First-principles data

Within r2SCAN+rVV10, C12H14BiBr5N2 (P21/c) is found to have a bulk modulus B0 of 16 GPa.
Within r2SCAN meta-GGA, Y2Ru2Zn3 (C2/m) is found to have an avg. Im ε_inter for λ from 800 to 2500 nm of 36.